First-principles data

orthorhombic Rh2CoTeO8 in Cmmm, orthorhombic by r²SCAN+U => elastic stiffness C11 371 GPa, elastic stiffness C12 6.8 GPa, elastic stiffness C13 151 GPa, elastic stiffness C22 474 GPa, elastic stiffness C23 106 GPa, elastic stiffness C33 457 GPa